Calculated properties

According to rVV10, NbSeSH (space group R3m, #160) (SL with (m, n) = (2, 2)) has a computed energy band gap of 1.25 eV.